According to LAK on r²SCAN geometries, an In atom (neighbours O at 2.06, 2.07, 2.11 and 2.64 Å; nearest metal Ga at 3.28 Å; 1.91 Å from the defect) with the most spin in its sphere at an O vacancy (charge +1; the missing O was bonded to 2 In and 1 Ga; nearest metals In at 1.9 Å, In at 2.0 Å, Ga at 2.6 Å, Ga at 2.7 Å and In at 3.5 Å) in amorphous InGaZnO4 (a-InGaZnO4) (remark: not checked against measurements; a learned potential made the glass; the isotropic part lacks core polarization) has an isotropic hyperfine parameter a for In-115 of 2693 MHz, a principal value of A(¹¹⁵In) with the smallest magnitude of 2617 MHz, a ¹¹⁵In hyperfine coupling tensor principal component (intermediate in magnitude) of 2618 MHz and an A_max(¹¹⁵In) (hyperfine principal value of largest magnitude) of 2843 MHz.